Simulation summary

Crystal	System	Method	Remark	Segregation energy from the fifth atomic layer to the top atomic layer (a threefold site) (negative if favourable) [eV]
clean GaAs(111)B(2×2) slab	neutral S atom on As's site, A = 1.66 nm² per surface cell	r2SCAN+rVV10	this method missed its lab check	-0.53